Computed values

formula  space group  case  theory  remark  surface energy σ [J/m²]
(11-20)-oriented AuLaAsH surface  P3m1  6.5 Å slab  PET-OMat-S (machine-learned potential)  -  0.68
FeAsO4  Pmn21  (100) surface, 11.6 Å film  GGA-PBEsol  not the ground state  0.56
(001)-oriented Ag3Te2 surface  P-421m  5.1 Å slab  r²SCAN  -  0.26
(110)-oriented SnIn surface  I41/amd  3.4 Å slab  r²SCAN  -  0.48
(10-10)-oriented SnPd6Sb2 surface  P-62m  6.4 Å slab  r2SCAN+SOC  -  1.07
(110)-oriented BiAgSF2 surface  Cmcm  11.0 Å slab  WC  doubtful: it includes the strain energy of another functional's geometry  0.49
(100)-oriented La2MgN2 surface  I4/mmm  9.3 Å slab  GGA-PBEsol  -  1.19
ZrPd2Si2  Cmc21  (010) surface, 22.4 Å film  HSE12s  doubtful: it includes the strain energy of another functional's geometry  1.96
(100)-oriented CuRbFCl2 surface  I4/mcm  10.9 Å slab  DFT-LDA  doubtful: it includes the strain energy of another functional's geometry  0.32
CsMgBr3  P63/mmc  (10-10) surface, 13.1 Å film  HSE  -  0.08
(110)-oriented Ni5Ir4 surface  I4/mmm  22.0 Å slab  PET-OMat-S (machine-learned potential)  -  2.50
Be2Re  P63/mmc  (10-10) surface, 11.3 Å film  HISS  doubtful: it includes the strain energy of another functional's geometry  4.20
Cs2MnSnTe4  Fddd  (001) surface, 6.3 Å film  GGA-PBEsol  -  0.11
(001)-oriented MoZrSi surface  Pnma  8.2 Å slab  MACE-MPA-0 (machine-learned potential)  -  2.50
(10-10)-oriented CoW surface  R-3m  4.6 Å slab  GGA-PBEsol  -  2.79
(110)-oriented AuTiZr2 surface  P4/mmm  6.6 Å slab  r²SCAN  -  1.67
(001)-oriented NiInO3 surface  Pnma  10.2 Å slab  MACE-MPA-0 (machine-learned potential)  -  1.31
(010)-oriented Fe2ScYCGe2 surface  Cm  9.6 Å slab  GGA-PBEsol  -  2.28
(100)-oriented Nb5Ta4 surface  I4/mmm  9.8 Å slab  HSE  doubtful: it includes the strain energy of another functional's geometry  2.47
CaPtGa  P-6m2  (11-20) surface, 6.4 Å film  r²SCAN  -  1.15
(010)-oriented NiIrY2 surface  P21/m  6.1 Å slab  r²SCAN  -  1.52
(101)-oriented Pd3Mo2 surface  I4/mmm  8.1 Å slab  MEAM (force field)  -  2.04
(001)-oriented Zn2Au2Pd5 surface  C2/m  11.3 Å slab  r²SCAN  -  1.42
(100)-oriented Co3FeSc4 surface  I4/mmm  4.3 Å slab  HISS  doubtful: it includes the strain energy of another functional's geometry  0.88
(010)-oriented Sr2ZnPBi surface  P21/m  8.9 Å slab  HSE  -  0.75
(110)-oriented VNb3 surface  Fm-3m  9.1 Å slab  PET-MAD-S 1.6 (machine-learned potential)  -  2.29
RbZnP  P-6m2  (11-20) surface, 10.1 Å film  r²SCAN  -  0.47
(010)-oriented BaCF surface  C2/m  4.3 Å slab  PBEsol+D3  doubtful: it includes the strain energy of another functional's geometry  0.61
(100)-oriented ZnPd6Si surface  I4/mmm  10.1 Å slab  r2SCAN+rVV10  doubtful: it includes the strain energy of another functional's geometry  1.74
(010)-oriented PbLiCsSe2 surface  C2/m  9.0 Å slab  PET-OMAD-S+D3(BJ) (machine-learned potential)  -  0.40
HfNi8  I4/mmm  (110) surface, 10.7 Å film  HSE  doubtful: it includes the strain energy of another functional's geometry  1.82
Nb4AlGeC2  P-6m2  (11-20) surface, 6.3 Å film  r²SCAN  -  2.45